Calculated properties

Compound	Symmetry	Case	Method	Independent-particle refractive index in the long-wavelength limit	Static birefringence Δn (IPA)	measured
Na2ZnNbP3O12	Cc	gap: HSE06, wavelength: 589, thickness: 500	r2SCAN with independent particles and HSE06's gap, at long wavelengths	1.73	0.014	-
MoGa2O6	P42/mnm	gap: HSE06, wavelength: 589, thickness: 500	r2SCAN with independent particles and HSE06's gap, at long wavelengths	2.40	0.148	-
SnZrO4	Cmmm	gap: HSE06, wavelength: 589, thickness: 500	r2SCAN with independent particles and HSE06's gap, at long wavelengths	1.99	0.116	-
beta-K2SO4-type Tl2SeO4	-	gap: G0W0, wavelength: 589, thickness: 500	r2SCAN+rVV10 with independent particles and G0W0's gap, at long wavelengths	1.94	0.031	refractive index 1.949 (orthorhombic, at 589 nm, least principal value)
Ag2In2SeS3	C2	gap: HSE06, wavelength: 589, thickness: 500	r2SCAN with independent particles and HSE06's gap, at long wavelengths	2.53	0.042	-
K2CaH4	I4/mmm	gap: HSE06, wavelength: 589, thickness: 500	r2SCAN with independent particles and HSE06's gap, at long wavelengths	1.62	0.012	-
Ag7CuCr8Hf8S32	Fmm2	gap: HSE06, wavelength: 589, thickness: 500	r2SCAN with independent particles and HSE06's gap, at long wavelengths	2.90	0.048	-
LuRbO2	R-3m	gap: HSE06, wavelength: 589, thickness: 500	r2SCAN with independent particles and HSE06's gap, at long wavelengths	1.86	0.057	-